{"compound": "Ga6PSb5", "space_group": "Pm, No. 6", "system": "neutral point defect Va_Ga (site 2 of 6), 24-atom cell", "method": "LDA", "electronic density of states near the Fermi level (within about 0.4 eV) [states/eV per atom]": 0.326}
{"compound": "Ca3N", "space_group": "P63/mcm, No. 193", "method": "LDA", "electronic density of states near the Fermi level (within about 0.4 eV) [states/eV per atom]": 0.566}
{"compound": "Sr5Pt2Sn", "space_group": "Fmmm, No. 69", "system": "point defect Ag_Pt, 1 in 8", "method": "HSE06", "electronic density of states near the Fermi level (within about 0.4 eV) [states/eV per atom]": 0.507}
{"compound": "Ge2Te3", "system": "Al substituting for Ge (4-fold site) in a sheet, 25% Al", "method": "r2SCAN", "electronic density of states near the Fermi level (within about 0.4 eV) [states/eV per atom]": 0.433}
{"compound": "Nb4O5", "space_group": "P42/nmc, No. 137", "system": "point defect Se_O (site 1 of 2), 1 in 20", "method": "M11-L", "electronic density of states near the Fermi level (within about 0.4 eV) [states/eV per atom]": 0.352}
{"compound": "Y3Ir2Pd", "space_group": "Cmmm, No. 65", "system": "neutral point defect Pd_Ir, 24-atom cell", "method": "HSE03", "electronic density of states near the Fermi level (within about 0.4 eV) [states/eV per atom]": 0.404}
{"compound": "Zr2PtNi3Si4", "space_group": "P-4m2", "system": "neutral Si-on-Pt antisite, 40-atom cell", "method": "HSE06", "electronic density of states near the Fermi level (within about 0.4 eV) [states/eV per atom]": 0.300}
{"compound": "CaCu6As2", "space_group": "P4/mmm, No. 123", "system": "neutral point defect As_i, 36-atom cell", "method": "HSEsol", "electronic density of states near the Fermi level (within about 0.4 eV) [states/eV per atom]": 0.238}
{"compound": "Sc2ZrS", "space_group": "C2/m, No. 12", "method": "r2SCAN+D3(BJ)", "electronic density of states near the Fermi level (within about 0.4 eV) [states/eV per atom]": 0.917}
{"compound": "ordered InP0.875As0.125", "space_group": "Pmmm, No. 47", "system": "neutral point defect As_In (site 3 of 4), 32-atom cell", "method": "PBEsol", "electronic density of states near the Fermi level (within about 0.4 eV) [states/eV per atom]": 0.439}
{"compound": "FeRhPdZn", "space_group": "F-43m, No. 216", "method": "PBEsol", "electronic density of states near the Fermi level (within about 0.4 eV) [states/eV per atom]": 0.744, "spin polarization near the Fermi level [%]": -71.50, "maximum spin magnetic moment on a single atom [Bohr magnetons]": 3.209}
{"compound": "Y8C4Bi", "space_group": "C2/m, No. 12", "method": "r2SCAN+SOC", "electronic density of states near the Fermi level (within about 0.4 eV) [states/eV per atom]": 0.682}
{"compound": "Ta2NbWC3", "space_group": "R3m, No. 160", "system": "neutral point defect W_Ta (3-fold site), 28-atom cell", "method": "vdW-DF-C09", "electronic density of states near the Fermi level (within about 0.4 eV) [states/eV per atom]": 0.379}
{"compound": "gold (Au)", "space_group": "Fm-3m, No. 225", "method": "r2SCAN", "electronic density of states near the Fermi level (within about 0.4 eV) [states/eV per atom]": 0.304, "c44 [GPa]": 26.00, "measured": "C44 41.5 GPa (fcc, single crystal, 298 K)"}
{"compound": "Y8As4P3S", "space_group": "R-3m, No. 166", "system": "neutral point defect As_P, 32-atom cell", "method": "mBEEF", "electronic density of states near the Fermi level (within about 0.4 eV) [states/eV per atom]": 0.161}
{"compound": "marcasite-type ruthenium dinitride", "system": "point defect Bi_Ru, 1 in 8", "method": "PBEsol", "electronic density of states near the Fermi level (within about 0.4 eV) [states/eV per atom]": 0.394}
{"compound": "IrPt2Al3", "space_group": "I4/mmm, No. 139", "system": "neutral point defect Va_Al (next to 4 Al, 2 Ir and 6 Pt), 24-atom cell", "method": "HSE06", "electronic density of states near the Fermi level (within about 0.4 eV) [states/eV per atom]": 0.172}
{"compound": "Tc2PdPtO8", "space_group": "P-1, No. 2", "method": "vdW-DF3-opt1", "electronic density of states near the Fermi level (within about 0.4 eV) [states/eV per atom]": 0.584}
{"compound": "Pd9Sn2Bi", "space_group": "P4/mmm, No. 123", "system": "point defect Zn_Sn, 1 in 4", "method": "PBEsol", "remark": "doubtful: the average over energy may be far from the value at the Fermi level itself, and can even change the other way", "electronic density of states near the Fermi level (within about 0.4 eV) [states/eV per atom]": 0.453}
{"compound": "Sr2Mg5Si3", "space_group": "P4mm, No. 99", "method": "r2SCAN+D3(BJ)-ATM", "electronic density of states near the Fermi level (within about 0.4 eV) [states/eV per atom]": 0.245}
{"compound": "In6P2As3Sb", "space_group": "P3m1, No. 156", "system": "point defect N_P (site 1 of 2), 1 in 6", "method": "PBEsol", "electronic density of states near the Fermi level (within about 0.4 eV) [states/eV per atom]": 0.455}
{"compound": "PdAl2", "space_group": "Fm-3m, No. 225", "system": "point defect Mn_Pd, 1 in 16", "method": "r2SCAN+rVV10", "remark": "doubtful", "electronic density of states near the Fermi level (within about 0.4 eV) [states/eV per atom]": 0.345, "total spin magnetic moment of the cell [Bohr magnetons]": 3.6}
{"compound": "A15 niobium-germanium", "system": "point defect Sb_Nb, 1 in 24", "method": "r2SCAN", "electronic density of states near the Fermi level (within about 0.4 eV) [states/eV per atom]": 0.785}
{"compound": "1T-palladium ditelluride", "system": "point defect Al_Pd, 1 in 9", "method": "r2SCAN", "electronic density of states near the Fermi level (within about 0.4 eV) [states/eV per atom]": 0.436}
{"compound": "TiMo5PtAl", "space_group": "Pmm2, No. 25", "method": "OFR2", "remark": "doubtful: the average over energy may be far from the value at the Fermi level itself, and can even change the other way", "electronic density of states near the Fermi level (within about 0.4 eV) [states/eV per atom]": 0.954}
{"compound": "pentavanadium octasulfide (V5S8)", "space_group": "C2/m, No. 12", "system": "point defect Rh_S (site 1 of 3), 1 in 16", "method": "PBEsol", "remark": "doubtful: the moment doesn't fit the electron count, so bands are partly filled on this k-mesh", "electronic density of states near the Fermi level (within about 0.4 eV) [states/eV per atom]": 0.685, "spin polarization near the Fermi level [%]": 8.61, "total spin magnetic moment of the cell [Bohr magnetons]": 1.739, "maximum spin magnetic moment on a single atom [Bohr magnetons]": 1.429}
{"compound": "NbWMo2Te8", "space_group": "P-6m2, No. 187", "system": "point defect Se_Te (site 1 of 4), 1 in 32", "method": "rVV10", "remark": "doubtful: the cells may differ in a second way, such as a distortion that only some of them made, so their differences needn't come from the stated change", "electronic density of states near the Fermi level (within about 0.4 eV) [states/eV per atom]": 0.350}
{"compound": "Ge6Si5C", "space_group": "Pm, No. 6", "system": "neutral point defect Va_Si (site 1 of 5), 72-atom cell", "method": "LDA", "remark": "doubtful: a label or description may not fit the structure that was computed", "electronic density of states near the Fermi level (within about 0.4 eV) [states/eV per atom]": 0.130}
{"compound": "MoSi7C8", "space_group": "P3m1", "system": "In substituting for Si (site 4 of 7), 4.76% In", "method": "GFN1-xTB (tight binding)", "electronic density of states near the Fermi level (within about 0.4 eV) [states/eV per atom]": 0.296}
{"compound": "CoCuIn2", "space_group": "P6/mmm", "system": "Al substituting for In (next to 3 Co, 3 Cu and 3 In), 1 in 18", "method": "PBEsol", "electronic density of states near the Fermi level (within about 0.4 eV) [states/eV per atom]": 0.705, "spin polarization near the Fermi level [%]": -50.09, "total spin magnetic moment of the cell [Bohr magnetons]": 8.834, "maximum spin magnetic moment on a single atom [Bohr magnetons]": 1.018}
{"compound": "Ca2RhPd3Ge4", "space_group": "P-4m2, No. 115", "system": "neutral point defect Rh_i, 40-atom cell", "method": "HSE12", "electronic density of states near the Fermi level (within about 0.4 eV) [states/eV per atom]": 0.321}
{"compound": "SrMgAu2Ge2", "space_group": "C2/m, No. 12", "system": "point defect Cu_Au, 1 in 8", "method": "PBEsol", "electronic density of states near the Fermi level (within about 0.4 eV) [states/eV per atom]": 0.381}